Calculated properties

| Crystal | Space group | Functional | V/N [Å^3/atom] |
|---|---|---|---|
| Sr$_{4}$InAl | P$\bar{1}$ | r²SCAN | 42 |
| La$_{2}$BC$_{2}$ | C2/m | r²SCAN | 17 |